Simulation summary

Task: estimate the DFT (r2SCAN) result for H2Al2TeSeO10 (C2).
Answer: volume 11 Å³/atom

Task: estimate the DFT-PBEsol result for CeCrS3 (cerium chromium sulfide) (Pnma).
Answer: volume 18 Å³/atom

Task: estimate the SevenNet-l3i5 (machine-learned potential) result for Cs2ReFBr5 (I4mm) (remark: not the ground state).
Answer: volume 37 Å³/atom

Q: What does DFT (r2SCAN) give for intermetallic La2NiGa10 (I4/mmm)?
A: The volume is 19 Å³/atom.

Task: estimate the hybrid DFT (HSE06) result for wurtz-stannite AgCd2GaSe4.
Answer: volume 27 Å³/atom

Task: estimate the DFT (r2SCAN) result for Rb2ScAgF6 (rubidium scandium silver fluoride) (R-3).
Answer: volume 17 Å³/atom

Task: estimate the DFT-PBEsol result for Y6Ir3Co2NiZn3 (Imm2).
Answer: volume 19 Å³/atom

Task: estimate the SevenNet-0 (machine-learned potential) result for La2YO3 (P-3m1).
Answer: volume 16 Å³/atom

Q: What does hybrid DFT (HSE06) give for CaSnZnCdO4 (Pm)?
A: The volume is 16 Å³/atom.

Task: estimate the DFT (r2SCAN) result for Pd5Cu4 (I4/mmm).
Answer: volume 14 Å³/atom

Q: What does hybrid DFT (HSE06) give for intermetallic Co2CuAgAl4 (C222)?
A: The volume is 13 Å³/atom.

Q: What does DFT-PBEsol give for intermetallic HfTiAuCu (P4mm)?
A: The volume is 16 Å³/atom.

Q: What does PET-MAD-S 1.6 (machine-learned potential) give for BeCdSe2 (beryllium cadmium selenide) (Pmn2_1)?
A: The volume is 22 Å³/atom.

Q: What does SevenNet-l3i5 (machine-learned potential) give for intermetallic Nb6Al7 (R-3m)?
A: The volume is 17 Å³/atom.

Task: estimate the DFT (LDA) result for InAl4N5 (indium aluminum nitride) (I4/m).
Answer: volume 9 Å³/atom

Task: estimate the DFT-PBEsol result for ZnCoTe2O6 (P2_1/c).
Answer: volume 12 Å³/atom